First-principles data

| crystal | space group | functional | ΔEf [eV/atom] |
|---|---|---|---|
| MoZnGa4 | I4/mmm | r2SCAN | -0.09 |
| Ru2AlSb (ruthenium aluminum antimonide) | Fm-3m | r2SCAN | -0.36 |
| TaCO4 | Cmmm | r2SCAN+D4 | -2.27 |
| Pb2SbCl | R-3m | r2SCAN+rVV10 | -0.56 |
| RbZr3C2O2 | P63/mmc | r2SCAN | -1.89 |
| ThRu2Si2 (thorium ruthenium silicide) | I4/mmm | r2SCAN | -0.99 |
| RaPt2O4 (radium platinum oxide) | P-1 | r2SCAN | -1.36 |
| Tc2BH | P63/mmc | r2SCAN | -0.25 |
| NaHgF3 (sodium mercury fluoride) | P42/mmc | r2SCAN | -2.00 |
| SiAsCl | Pnnm | r2SCAN+rVV10 | -0.65 |
| NaTa2Se4 (sodium tantalum selenide) | Imm2 | r2SCAN | -1.07 |
| CsAs4O6Br | P6/mmm | r2SCAN+rVV10 | -1.46 |
| LiMgCl3 (lithium magnesium chloride) | C2/m | r2SCAN+rVV10 | -2.17 |
| intermetallic ScPt4Ag4 | I4/mmm | PBE | -0.32 |
| Ca2LuO2N | I4/mmm | r2SCAN | -2.79 |
| intermetallic CaHgIn2 | Cmcm | r2SCAN | -0.42 |
| CsRh2S2 (cesium rhodium sulfide) | I4/mmm | r2SCAN | -0.64 |
| Cs2Zn10P3Br13 | Cm | r2SCAN+rVV10 | -0.98 |
| ditellurium pentoxide | P21 | r2SCAN | -1.00 |
| Ga2CrS4 | C2/m | r2SCAN+rVV10 | -0.84 |
| LaReBN | P4/nmm | r2SCAN | -0.93 |
| ordered Ba0.5Sr0.5TiO3 | Fm-3m | r2SCAN | -3.42 |
| PbSe2 | I4/mcm | rev-vdW-DF2 | -0.34 |
| Na4CdSb2 | R-3m | r2SCAN+rVV10 | -0.44 |
| intermetallic Pd5Cu4In | Cmmm | r2SCAN | -0.25 |
| orthorhombic OsB2 | Pmmn | r2SCAN | -0.23 |
| ZrNb2O6F2 | Cmm2 | r2SCAN | -3.18 |
| BiSbCl6 | Fddd | r2SCAN+rVV10 | -1.09 |
| Pt2AlSbO8 | Imm2 | r2SCAN | -1.47 |
| SrLa2GeSe2 | I4mm | r2SCAN+rVV10 | -1.88 |
| orthorhombic lithium magnesium nitride | - | r2SCAN+rVV10 | -0.81 |
| Ba2CuPtF2 | R3m | r2SCAN | -2.28 |